tetragonal LiIn2Ag (P4/mmm, #123) by optB88-vdW (remark: doubtful: it includes the strain energy of another functional's geometry) → energy of mixing from LiAg3 and LiIn3 in the Pm-3m structure 8.317 meV/atom